DFT results

1. non-crystalline InGaZnO4 formed by cooling at 3 kelvin per picosecond, Ga atom (bonded to 4 O; 3.45 Å from the defect) at interstitial H (charge +1; as a hydroxyl; nearest metals Zn at 2.4 Å, Zn at 2.5 Å, In at 2.7 Å, Ga at 2.7 Å and Zn at 2.8 Å): HSE06 on r2SCAN geometries (remark: such values missed their lab check; a learned potential made the glass; includes a lasting rearrangement of the glass; the sign means little, as η is near 1) quadrupole coupling C_Q of ⁷¹Ga 23.7 MHz
2. hafnon (HfSiO4), N–vacancy complex (NO–VO), charge 0, spin 1/2, about Cs symmetry, nucleus: Si with 4 O at 1.63 to 1.65 Å, 5.5 Å from the atom with the most spin: PBEsol on HSE06 geometries (remark: this charge is never the stable one) net spin on the atom (in its Voronoi cell) 0.003 electrons